First-principles data

scheelite-type ZrSiO<sub>4</sub>(001), d<sub>slab</sub> = 5.3 Å; DFT-PBE; average nearest-neighbour interatomic distance 1.739 angstrom; slab thickness between the outermost nuclei 4.329 angstrom; minimum distance between any two atoms 1.667 angstrom
ordered Zr<sub>0.5</sub>Ti<sub>0.5</sub>Si (Pmn2<sub>1</sub>, #31); PET-MAD-S 1.6 (machine-learned potential) (remark: without LO-TO splitting); highest phonon wavenumber at q = 0 (without LO–TO splitting) 418 1/cm
HfVS<sub>4</sub> (P2/m, #10), two-dimensional (2D) nanosheet, 2-layer stack; PBE+D3(BJ); electronic DOS in a window of about ±0.2 eV centered on the Fermi energy 0.458 states/eV per atom; spin polarisation near the Fermi level 91.49 %; largest local magnetic moment (spin contribution) 1.022 Bohr magnetons
ordered PbSe<sub>0.6</sub>Te<sub>0.4</sub> (C2/m, #12), neutral lead antisite on the tellurium site, 30 atoms/cell; DFT-r2SCAN (remark: doubtful: the moment doesn't fit the electron count, so bands are partly filled on this k-mesh); total spin moment per cell 1.583 Bohr magnetons; largest local magnetic moment (spin contribution) 0.190 Bohr magnetons
Hf2ZrTaSi8 (C222); WC; electronic DOS in a window of about ±0.4 eV centered on the Fermi energy 0.251 states/eV per atom
ordered AlSe<sub>0.75</sub>S<sub>0.25</sub> (P3m1, #156), zinc substitutional on aluminum (site 2 of 4), 1 in every 16 substituted; LAK (remark: doubtful: the moment doesn't fit the electron count, so bands are partly filled on this k-mesh); calculated width of the largest electronic gap close to E<sub>F</sub> 1.367 eV; calculated gap between the highest occupied and lowest unoccupied levels 0.000 eV
β1-NiZn (P4/mmm), (110) surface, 7.5 Å film; DFT (LDA); electronic DOS in a window of about ±0.2 eV centered on the Fermi energy 0.483 states/eV per atom
cotunnite (PbCl<sub>2</sub>) (Pnma, #62), indium substitutional on lead, 1 in every 8 substituted; PET-OMat-S (machine-learned potential); substitutional energy 1.24 eV
Cd<sub>2</sub>ZnS<sub>2</sub>Se (I-4m2, #119); PET-OMat-S (machine-learned potential); cell volume per atom 25.2 A^3/atom
Ba2ZrNbO6 (Fm-3m), Fe substituting for Nb, 1 in 4; DFT (LDA) (remark: doubtful: it includes the strain energy of another functional's geometry); substitutional energy 3.17 eV
Si<sub>4</sub>Ge<sub>3</sub>C (R3m, #160), biaxially strained by +3% in the (111) plane; DFT-PBEsol; cell parameter a 7.624 angstrom; lattice constant c 8.983 angstrom
In<sub>6</sub>PAs<sub>4</sub>Sb (Pm, #6), neutral indium antisite on the arsenic site (site 4 of 4), 24-atom supercell, referenced to the pure elements; PET-MAD-S 1.6 (machine-learned potential); defect formation energy 2.23 eV